UKF6 (R-3, #148); DFT-PBEsol (remark: without LO-TO splitting); top zone-centre optical mode 593 1/cm
TiNi (P31m, #157), +2% uniaxial strain along [0001]; TASK (remark: doubtful: the average over energy may be far from the value at the Fermi level itself, and can even change the other way); mean density of states in a window of roughly ±0.4 eV centred on EF 0.825 states/eV per atom